DFT results

[PET-OMAD-S (machine-learned potential)] ordered Cd0.125Hg0.125Zn0.75Te in No. 8: ΔEf = -0.35 eV per atom
[r2SCAN] FeBi2TiO6 in No. 146: ΔEf = -1.89 eV per atom
[WC] MnMgBr6 in No. 149: ΔEf = -0.94 eV per atom
[SG4] Sn3Pb4S6Se in No. 8: ΔEf = -0.47 eV per atom
[optB88-vdW] Ni2TiO4 in Fd-3m (remark: doubtful: it includes the strain energy of another functional's geometry): ΔEf = -1.99 eV per atom
[HSE06] ordered AlSe0.2S0.8 in No. 71: ΔEf = -0.51 eV per atom
[r2SCAN+D3(BJ)] tungsten dioxide in No. 160: ΔEf = -2.05 eV per atom; vs experiment: WO2 (P21/c): formation enthalpy = -137 kcal/mol
[PET-OMat-S (machine-learned potential)] RuTiZr4N6 in No. 38: ΔEf = -1.29 eV per atom
[r2SCAN] Ni2Co3Cu in No. 38: ΔEf = 0.06 eV per atom
[PET-OMat-S (machine-learned potential)] ordered Mg0.2Hg0.8S0.4Se0.6 in No. 160: ΔEf = -0.39 eV per atom
[r2SCAN] Nb2C3 in Cmcm: ΔEf = 0.26 eV per atom
[r2SCAN] TiIrRhGa in I-4m2: ΔEf = -0.93 eV per atom